DFT results

When S$_3$SbTl$_3$ in R3m is calculated with r²SCAN+rVV10, the magnetic moment is 0.00 μ_B/atom.
When Na$_2$SSe$_3$SiZn in Pc is calculated with HSE06, the theoretical smallest valence-to-conduction band separation at the same k-point is 3.47 eV.
When the (21-30) surface of wurtzite BP in P63mc is calculated with r²SCAN, the surface energy σ is 1.73 J m-2.
When AgCu4Pt3O8 in P2/m is calculated with r²SCAN, the maximum magnetic moment on an individual atom is 0.61 Bohr magnetons, the μ$_{0M}$ is 0.06 T, the absolute value of the spin polarization at E$_F$ is 31 % and the E(lowest non-FM order) − E(FM) is -23 meV per magnetic atom.